Calculated properties

crystal & space group & system & functional & remark & result \\
\hline
(110)-oriented orthorhombic Sc3CP surface & Cmcm & 13.3 Å film & GGA-PBEsol & - & density of states within about 0.2 eV of the Fermi energy 0.923 states/eV per atom \\
monoclinic In4NAs3 & P2_1 & Sn replacing In (Sn(In)) (site 2 of 4), 1 in 16 & AM05 & doubtful: the moment doesn't fit the electron count, so bands are partly filled on this k-mesh & computed HOMO-LUMO energy gap ΔEHL 0.000 eV \\
magnesium tin nitride & - & (100)-cut slab, about 9 Å thick ({10-10} on the underlying hexagonal axes), with Ge for the outermost Sn & GGA-PBEsol & - & ionization energy 4.95 eV \\
(100)-oriented tetragonal TaCo4Al3 surface & I4/mmm & 10.2 Å film & EAM (force field) & - & specific surface energy 1.48 J/m^2 \\